First-principles data

| Formula | Space group | Method | Remark | Highest Γ-point phonon frequency [cm⁻¹] |
|---|---|---|---|---|
| FePtCu2 | P4mm, no. 99 | EAM (force field) | without LO-TO splitting | 272 |
| CdHg2Te3 | F222, no. 22 | Stillinger-Weber (force field) | doubtful: it relaxed to a cell whose proportions differ from the given one's by over 8%; without LO-TO splitting | 132 |
| V4FeGe3 | I4/mcm | DFT-PBEsol | without LO-TO splitting | 392 |
| Pb4SnSSe4 | C2/m, no. 12 | DFT-PBEsol | without LO-TO splitting | 183 |
| CoPdGe2Si2 | R3m, no. 160 | MACE-MPA-0 (machine-learned potential) | without LO-TO splitting | 284 |
| MoNi2Si3 | R3m, no. 160 | MACE-MPA-0 (machine-learned potential) | without LO-TO splitting | 346 |
| Cu7GaSi2 | I4/mmm, no. 139 | DFT-PBEsol | without LO-TO splitting | 358 |
| Fe2PdNi2 | P4/mbm, no. 127 | DFT-PBEsol | without LO-TO splitting | 356 |
| KAuS3 | C2/c, no. 15 | PET-OMat-S (machine-learned potential) | without LO-TO splitting | 421 |
| HfZr3Sb2P2 | P3m1 | DFT-PBEsol | without LO-TO splitting | 387 |
| CrFe2Rh3 | Cmmm | DFT-PBEsol | doubtful; without LO-TO splitting | 283 |
| Ti3MoGa2 | Cmmm, no. 65 | DFT-PBEsol | without LO-TO splitting | 318 |
| Ti5MoRu4 | P4/mmm | MACE-MPA-0 (machine-learned potential) | without LO-TO splitting | 338 |
| LiSb3O4Cl2 | Amm2, no. 38 | DFT-PBEsol | without LO-TO splitting | 560 |
| O′3-type Na3SbCo2O6 | - | DFT-PBEsol | without LO-TO splitting | 580 |
| Ni2CuAl4 | R3m, no. 160 | EAM (force field) | doubtful: it relaxed to a cell whose proportions differ from the given one's by over 8%; without LO-TO splitting | 295 |